Simulation summary

RPBE ΔSCF on r²SCAN+rVV10 geometries gives a surface Rh atom (bonded to H and 9 Rh, and to Si of the adsorbate; 0.1 Å above the adsorbate-free surface's top heavy atom; one of 3 alike) beside reacted SiH3Cl (split into ClSi (on Rh) and 3 × H (on Rh)) on clean (111) surface of rhodium (coverage 1.01 per nm²) (remark: its lab check passed, but had no case like this; other products may be lower) a Rh 3d5/2 core-level binding energy (CLBE, Fermi-level reference, aligned to one measured peak) of 307.03 eV and a Rh 3d5/2 chemical shift referenced to the substrate's own Rh 3d5/2 line of -0.19 eV.